Computed values

| compound | space group | method | remark | heat of formation [eV atom⁻¹] |
|---|---|---|---|---|
| Pt₂TaSnSe₈ | P2/m | HSE06 hybrid DFT | doubtful: it includes the strain energy of another functional's geometry | -0.5 |
| PbCdTe2 | Amm2 | MS-PBEl | doubtful: it includes the strain energy of another functional's geometry | -0.2 |